PBEsol run on W(110) with no preadsorbed species, band of the scissor of CH2 bonded to C and Ru (mixed with the C-C stretch of CH2 bonded to C and Ru; 2 modes per cell) at the reacting site after the step Ru(dmbd)(CO)3 → Ru(dmbd)(CO)2* + CO* (dmbd = 2,3-dimethylbutadiene), 1.1 nm² cell (remark: such values missed their lab check in r2SCAN+rVV10; the product may have lower forms) finished: intensity-weighted band center in the harmonic approximation = 1449 cm⁻¹
r2SCAN run on rock-salt magnesium oxide, substitutional Rh on the Mg site (Rh_Mg), net spin 1 μB at charge 0 and 2 μB at charge -1 (remark: from an extrapolated curve; such barriers missed their lab check, and real ones can be far lower) finished: classical barrier for hole capture at charge state -1 (configuration-coordinate diagram) = 1.11 eV
PBEsol on HSE06 geometries run on m-hafnia, Ca-Ta pair (Ca_Hf–Ta_Hf), charge 0, spin 1/2, about C1 symmetry, nucleus: Hf with 7 O at 2.02 to 2.36 Å, 2.04 Å from the atom with the most spin (remark: this charge is never the stable one) finished: Voronoi spin population of the atom = -0.011 electrons
PBEsol on r2SCAN+rVV10 geometries run on perovskite BaZrO3 with 2 In substituting for Zr and 1 O vacancy per 8 formula units, lowest arrangement found, stress-free, space group Pmm2, pseudocubic axes a ≤ b ≤ c (remark: not checked against measurements; its symmetry isn't settled) finished: a-axis Born effective charge averaged over the Ba atoms = 2.68 e, ⟨Z*bb⟩ of Ba = 2.70 e, mean Born effective charge Z*cc of Ba = 2.80 e, a-axis Born effective charge averaged over the Zr atoms = 5.91 e, ⟨Z*bb⟩ of Zr = 5.91 e, mean Born effective charge Z*cc of Zr = 6.01 e